DFT results

We ran r2SCAN+rVV10 on an O atom (in C7H11HfO2; bonded to H and Hf; accepting an H bond from O, donating an H bond to O) of the adsorbed product of the step O-Hf(MeCp)2(OMe)* + H2O → O-Hf(MeCp)(OH)(OMe)* + MeCpH (earlier: Hf(MeCp)2Me(OMe) binds at O-H and loses Me as CH4) on α-cristobalite SiO₂(101) surface with 4.9 single silanol groups per nm² (areal coverage of 0.61 per square nanometer) (remark: the product may have lower forms) and found that its d(O–H) is 0.97 Å, its d(O–Hf) is 1.95 Å, its H···acceptor distance of the hydrogen bond accepted from O is 1.68 Å, its H···O hydrogen-bond length (as donor) is 1.96 Å and its height above the topmost non-hydrogen atom of the adsorbate-free surface is 1.4 Å.
We ran r2SCAN+rVV10 on an O atom (bonded to H and C) of gaseous 1-dimethylamino-2-propanol (Hdmap) (single molecule in vacuum) and found that its d(O–H) is 0.97 Å and its d(O–C) is 1.42 Å.
When a surface O atom (bonded to H and 2 Al, and to Hf of the adsorbate; donating 2 H bonds to O; level with the adsorbate-free surface's top heavy atom; O-Al 1.91 to 2.02 Å, O-adsorbate Hf 2.18 Å) beside the adsorbed product of the step O-H* + HfI4 → O-HfI3* + HI on hydroxylated α-Al₂O₃(0001) surface with 15.3 bridging OH groups per nm² (areal coverage of 0.73 per square nanometer) is calculated with r2SCAN+rVV10 (remark: the product may have lower forms), the d(O–H) is 0.99 Å and the minimum d(H···A) for hydrogen bonds donated to O is 2.01 Å.
When an O atom (in a molecule with no bond to the surface; bonded to H and C; donating an H bond to N) of intact adsorbed HCOOH on Si₃N₄(0001) (β phase, NH₂: 6.0 nm⁻², NH: 6.0 nm⁻²) (areal coverage of 0.67 per square nanometer) is calculated with r2SCAN+rVV10, the d(O–H) is 1.07 Å, the d(O–C) is 1.31 Å, the H···N hydrogen-bond length (as donor) is 1.52 Å and the height above the topmost non-hydrogen atom of the adsorbate-free surface is 2.1 Å.
We ran r2SCAN+rVV10 on an O atom (bonded to H and C; donating an H bond to O) of intact adsorbed EtCOOH on HfO₂(1̄11) (monoclinic, hydroxylated, 2.3 terminal OH nm⁻² + 2.3 bridging OH nm⁻²) (areal coverage of 0.76 per square nanometer) (remark: at best metastable, as a reacted form is lower) and found that its d(O–H) is 1.09 Å, its d(O–C) is 1.28 Å, its H···O hydrogen-bond length (as donor) is 1.36 Å and its height above the topmost non-hydrogen atom of the adsorbate-free surface is 1.8 Å.
We ran r2SCAN+rVV10 on an O atom (bonded to H and C, and to Zr of the surface; donating an H bond to O) of intact adsorbed EtOH on OH-terminated m-ZrO₂(1̄11) (4.5 bridging OH nm⁻²) (areal coverage of 0.75 per square nanometer) (remark: a bond of the surface opens) and found that its d(O–H) is 1.05 Å, its d(O–C) is 1.44 Å, its oxygen–zirconium bond distance to the surface is 2.23 Å, its H···O hydrogen-bond length (as donor) is 1.47 Å and its height above the topmost non-hydrogen atom of the adsorbate-free surface is 0.5 Å.
When a surface O atom (bonded to 2 H and In; donating an H bond to Cl, donating an H bond to O; 0.3 Å above the adsorbate-free surface's top heavy atom) beside intact adsorbed HfCl4 on amorphous InGaZnO₄ bearing 6.9 OH groups per square nanometer (areal coverage of 0.86 per square nanometer) is calculated with r2SCAN+rVV10 (remark: one small patch, and a learned potential made the glass; the surface is metastable, as it has a lower form; a bond of the surface opens), the d(O–H) is 0.99 Å, the d(O–In) is 2.19 Å, the H···O hydrogen-bond length (as donor) is 1.74 Å and the H···Cl hydrogen-bond length (as donor) is 2.02 Å.
We ran r2SCAN+rVV10 on a surface O atom (bonded to H and Ti, and to Hf of the adsorbate; donating an H bond to O; 0.1 Å below the adsorbate-free surface's top heavy atom) beside the adsorbed product of the step O-H* + HfCl4 → O-HfCl3* + HCl on hydroxylated anatase TiO₂(001) surface (4.7 terminal OH/nm²) (areal coverage of 0.78 per square nanometer) (remark: the real surface's full reconstruction is left out; the product may have lower forms) and found that its d(O–H) is 0.99 Å, its d(O–Ti) is 1.91 Å, its O–Hf bond length to the adsorbate is 2.18 Å and its H···O hydrogen-bond length (as donor) is 1.79 Å.
When an O atom (in H2O, which has no bond to the surface; bonded to 2 H; donating an H bond to Cl) of reacted H2O2 (split into H2O (with no bond to the surface) and O (on Si)) on silicon (100) surface in the 2×1 reconstruction with one chlorine atom bonded to each dimer atom (areal coverage of 0.85 per square nanometer) is calculated with r2SCAN+rVV10 (remark: other products may be lower), the d(O–H) is 0.96 Å, the H···Cl hydrogen-bond length (as donor) is 2.58 Å and the height above the topmost non-hydrogen atom of the adsorbate-free surface is 0.4 Å.
We ran r2SCAN+rVV10 on an O atom (bonded to H and C, and to W of the surface) of intact adsorbed EtOH on bare W(110) surface (areal coverage of 0.88 per square nanometer) and found that its d(O–H) is 0.97 Å, its d(O–C) is 1.46 Å, its oxygen–tungsten bond distance to the surface is 2.20 Å and its height above the topmost non-hydrogen atom of the adsorbate-free surface is 2.3 Å.
We ran r2SCAN+rVV10 on a surface O atom (bonded to H and Zn, and to Zn of the adsorbate; donating an H bond to O; 0.5 Å above the adsorbate-free surface's top heavy atom) beside the adsorbed product of the step O-ZnEt* + H2O → O-Zn(OH)* + C2H6 (earlier: ZnEt2 binds at O-H and loses Et as C2H6) on (0001)-oriented wurtzite-phase ZnO, surface-hydroxylated to 5.6 bridging OH groups/nm² (areal coverage of 0.92 per square nanometer) (remark: the slab has an unscreened polarization field; the product may have lower forms) and found that its d(O–H) is 0.97 Å, its d(O–Zn) is 2.00 Å, its O–Zn bond length to the adsorbate is 1.92 Å and its H···O hydrogen-bond length (as donor) is 1.91 Å.
We ran r2SCAN+rVV10 on an O atom (bonded to H and C, and to Ti of the surface) of intact adsorbed MeOH on pristine TiN (100) facet (areal coverage of 0.86 per square nanometer) and found that its d(O–H) is 0.97 Å, its d(O–C) is 1.43 Å, its oxygen–titanium bond distance to the surface is 2.25 Å and its height above the topmost non-hydrogen atom of the adsorbate-free surface is 2.2 Å.
We ran r2SCAN+rVV10 on a surface O atom (bonded to H and 2 Ga; 0.1 Å below the adsorbate-free surface's top heavy atom) beside reacted EtSH (split into C2H5S (on Ga) and H (on O)) on beta-Ga₂O₃ (010) (clean surface) (areal coverage of 0.73 per square nanometer) (remark: the surface is metastable, as it has a lower form; other products may be lower) and found that its d(O–H) is 0.96 Å, its minimum O–Ga bond length is 1.83 Å and its O-Ga bond length (max) is 2.05 Å.
When an O atom (bonded to H and C, and to Ni of the surface) of intact adsorbed HCOOH on clean NiSi(010) slab (Miller indices referred to the Pnma cell with b shortest) (areal coverage of 0.89 per square nanometer) is calculated with r2SCAN+rVV10 (remark: the thin slab distorts; the surface is metastable, as it has a lower form), the d(O–H) is 0.97 Å, the d(O–C) is 1.47 Å, the oxygen–nickel bond distance to the surface is 2.08 Å and the height above the topmost non-hydrogen atom of the adsorbate-free surface is 1.9 Å.
We ran r2SCAN+rVV10 on an O atom (bonded to H and C) of gaseous 2-dimethylaminoethanol (Hdmae) (single molecule in vacuum) and found that its d(O–H) is 0.97 Å and its d(O–C) is 1.41 Å.
When an O atom (bonded to H and Si, and to Si of the surface) of intact adsorbed SiMe3(OH) on CoSi₂(111) without adsorbates, its outer trilayer consisting of one Co plane between two Si planes (areal coverage of 0.91 per square nanometer) is calculated with r2SCAN+rVV10, the d(O–H) is 0.98 Å, the d(O–Si) is 1.75 Å, the oxygen–silicon bond distance to the surface is 1.87 Å and the height above the topmost non-hydrogen atom of the adsorbate-free surface is 1.7 Å.
When an O atom (bonded to H and C; donating an H bond to O) of intact adsorbed acetic acid on p(2×2)-O/Ir(111) (0.25 ML, fcc hollow) (areal coverage of 0.98 per square nanometer) is calculated with r2SCAN+rVV10 (remark: at best metastable, as a reacted form is lower), the d(O–H) is 1.00 Å, the d(O–C) is 1.30 Å, the H···O hydrogen-bond length (as donor) is 1.58 Å and the height above the topmost non-hydrogen atom of the adsorbate-free surface is 2.1 Å.